Within a dielectric-dependent hybrid + spin-orbit coupling, β-Ga2O3/β-Al0.25In0.25Ga1.5O3 on β-Al0.5Ga1.5O3(−201) (remark: this method failed a lab check: barrier for holes) is found to have a VBM of β-Ga2O3 relative to β-Al0.25In0.25Ga1.5O3 of -0.118 eV. Within a dielectric-dependent hybrid + spin-orbit coupling, the junction between β-Al0.5In0.25Ga1.25O3 and β-Al0.5In0.5GaO3, coherently strained to (001)-oriented β-Al0.5In0.25Ga1.25O3 (remark: this method failed a lab check: barrier for holes) is found to have a VBM of β-Al0.5In0.25Ga1.25O3 relative to β-Al0.5In0.5GaO3 of -0.105 eV. the junction between K0.5Ag0.5NbO3 and strontium titanate, coherently strained to (001)-oriented SrTiO3 was studied in a dielectric-dependent hybrid + spin-orbit coupling, where its VBM of K0.5Ag0.5NbO3 relative to SrTiO3 equals 0.256 eV, its theoretical bandgap of K0.5Ag0.5NbO3 equals 2.59 eV and its theoretical bandgap of SrTiO3 equals 3.45 eV. Within a dielectric-dependent hybrid + spin-orbit coupling, the junction between strontium hafnate and strontium stannate, coherently strained to (001)-oriented SrSnO3 is found to have a VBM of SrHfO3 relative to SrSnO3 of 0.148 eV, a theoretical bandgap of SrHfO3 of 6.39 eV and a theoretical bandgap of SrSnO3 of 4.28 eV. Within a dielectric-dependent hybrid + spin-orbit coupling, SrZr0.75Sn0.25O3/Ba0.5Sr0.5HfO3 on LaInO3(001) is found to have a VBM of SrZr0.75Sn0.25O3 relative to Ba0.5Sr0.5HfO3 of -0.0895 eV, a theoretical bandgap of SrZr0.75Sn0.25O3 of 6.15 eV and a theoretical bandgap of Ba0.5Sr0.5HfO3 of 6.00 eV. Within a dielectric-dependent hybrid + spin-orbit coupling, the junction between PbHf0.5Sn0.5O3 and LaGa0.5In0.5O3, coherently strained to (001)-oriented LaGa0.5In0.5O3 is found to have a VBM of PbHf0.5Sn0.5O3 relative to LaGa0.5In0.5O3 of 0.641 eV, a theoretical bandgap of PbHf0.5Sn0.5O3 of 3.20 eV and a theoretical bandgap of LaGa0.5In0.5O3 of 5.32 eV. the junction between K0.5Na0.5NbO3 and barium titanate, coherently strained to (001)-oriented K0.5Na0.5NbO3 was studied in a dielectric-dependent hybrid + spin-orbit coupling, where its VBM of K0.5Na0.5NbO3 relative to BaTiO3 equals -0.288 eV, its theoretical bandgap of K0.5Na0.5NbO3 equals 3.07 eV and its theoretical bandgap of BaTiO3 equals 3.20 eV. Within HSE06 + spin-orbit coupling, the junction between gallium nitride and In0.125Al0.75Ga0.125N, coherently strained to (10−10)-oriented GaN (remark: this method failed a lab check: barrier for holes) is found to have a VBM of GaN relative to In0.125Al0.75Ga0.125N of 0.357 eV. Within HSE06 + spin-orbit coupling, Hg0.4375Zn0.5625Se0.875Te0.125/InP on InP(110) is found to have a VBM of Hg0.4375Zn0.5625Se0.875Te0.125 relative to InP of 0.0835 eV, a theoretical bandgap of Hg0.4375Zn0.5625Se0.875Te0.125 of 0.852 eV and a theoretical bandgap of InP of 1.38 eV. PbHfO3/BaSn0.5Ge0.5O3 on PbHf0.25Sn0.75O3(001) was studied in a dielectric-dependent hybrid + spin-orbit coupling, where its VBM of PbHfO3 relative to BaSn0.5Ge0.5O3 equals 0.863 eV, its theoretical bandgap of PbHfO3 equals 3.57 eV and its theoretical bandgap of BaSn0.5Ge0.5O3 equals 1.74 eV. the junction between InAs0.375P0.625 and Zn0.1875Cd0.8125Se, coherently strained to (110)-oriented GaSb was studied in HSE06 + spin-orbit coupling, where its VBM of InAs0.375P0.625 relative to Zn0.1875Cd0.8125Se equals 0.648 eV, its theoretical bandgap of InAs0.375P0.625 equals 0.579 eV and its theoretical bandgap of Zn0.1875Cd0.8125Se equals 1.40 eV. the junction between sodium niobate and BaSn0.75Ti0.25O3, coherently strained to (001)-oriented KNbO3 was studied in a dielectric-dependent hybrid + spin-orbit coupling, where its VBM of NaNbO3 relative to BaSn0.75Ti0.25O3 equals 0.567 eV, its theoretical bandgap of NaNbO3 equals 3.13 eV and its theoretical bandgap of BaSn0.75Ti0.25O3 equals 4.71 eV. SrHf0.5Sn0.5O3/CaZrO3 on SrZr0.25Sn0.75O3(001) was studied in a dielectric-dependent hybrid + spin-orbit coupling, where its VBM of SrHf0.5Sn0.5O3 relative to CaZrO3 equals -0.248 eV, its theoretical bandgap of SrHf0.5Sn0.5O3 equals 6.77 eV and its theoretical bandgap of CaZrO3 equals 6.07 eV. Within a dielectric-dependent hybrid + spin-orbit coupling, the junction between β-Al1.25In0.25Ga0.5O3 and β-Al0.5Ga1.5O3, coherently strained to (−201)-oriented β-Al1.5Ga0.5O3 (remark: this method failed a lab check: barrier for holes) is found to have a VBM of β-Al1.25In0.25Ga0.5O3 relative to β-Al0.5Ga1.5O3 of 0.0109 eV. Within a dielectric-dependent hybrid + spin-orbit coupling, the junction between β-Al0.25In0.25Ga1.5O3 and β-Al0.5Ga1.5O3, coherently strained to (010)-oriented β-Al0.25In0.25Ga1.5O3 (remark: this method failed a lab check: barrier for holes) is found to have a VBM of β-Al0.25In0.25Ga1.5O3 relative to β-Al0.5Ga1.5O3 of -0.0785 eV. Within a dielectric-dependent hybrid + spin-orbit coupling, the junction between La0.5Bi0.5Ga0.5Y0.5O3 and strontium hafnate, coherently strained to (001)-oriented KTaO3 is found to have a VBM of La0.5Bi0.5Ga0.5Y0.5O3 relative to SrHfO3 of 1.28 eV, a theoretical bandgap of La0.5Bi0.5Ga0.5Y0.5O3 of 3.93 eV and a theoretical bandgap of SrHfO3 of 6.31 eV.